Simulation summary

crystal  symmetry  case  theory  remark  result
RuPtNi2  P4/mmm  -  DFT (r2SCAN)  -  theoretical band gap 0.00 eV
SrAuAg (11-20)  P-6m2  slab thickness = 11.8 Å  DFT (r2SCAN)  doubtful  density of states within about 0.2 eV of the Fermi energy 0.265 states/eV per atom
Co3CuAl4  P2/m  -  DFT-PBEsol  -  density of states within about 0.2 eV of the Fermi energy 0.557 states/eV per atom; G_VRH 86.20 GPa; Hill Young's modulus EH 220.8 GPa; VRH Poisson's ratio 0.281; polycrystalline longitudinal sound velocity 6.813 km/s; transverse wave speed cT in a polycrystalline solid 3.760 km/s
ordered MoS0.5Te1.5  C2/m  nanosheet, 1L  DFT (r2SCAN)  doubtful  EA 4.21 eV
HfNb3C2N2 (010)  Cm  slab thickness = 4.6 Å  DFT (r2SCAN)  -  E_surf 3.01 J m-2
K2HOBr (010)  P2_1/m  slab thickness = 8.4 Å  hybrid DFT (HSE06)  -  EA 1.25 eV
Sr2Pd3  Cmce  -  DFT (r2SCAN)  -  unit-cell edge length a 5.574 Å; lattice constant b 10.10 Å; cell length c 8.320 Å; ρ 7.014 g cm⁻³; mean nearest-neighbour (NN) spacing 2.869 Å; shortest interatomic distance d_min 2.692 Å
CsScS2  R3m  -  DFT (r2SCAN)  -  unit-cell edge length a 3.870 Å; cell length c 24.05 Å